DFT results

Formula  Symmetry  Method  Result
AlHF2  P1  r2SCAN  magnetic moment 0.00 μB/atom
VAlB4  P6/mmm  r2SCAN  theoretical band gap 0.00 eV
NNiSr  P4_2/mmc  r2SCAN  volume 16.5 Å³/atom
GaP with 1×10¹⁵ cm⁻³ Be at +0.5% strain  -  VASP (r2SCAN)  binding energy 45.9 meV; rms radius 2.45 nm
BP, doped with 10^19 cm⁻³ Be, grown at 800 °C with anion share 0.5  -  VASP (PBEsol)  log10 of the holes per cm³ 18.87; log10 of the solubility per cm³ 18.82; supersaturation 0.0754 eV
alpha-N2SZr2  -  r2SCAN  density 5.52 g/cm³; energy above competing phases 11 meV/atom; cohesive energy 6.75 eV/atom
F3NbO  R32  r2SCAN+rVV10  theoretical band gap 4.33 eV
Br2O2TlY  P2_1/m  r2SCAN+rVV10  formation energy -1.94 eV/atom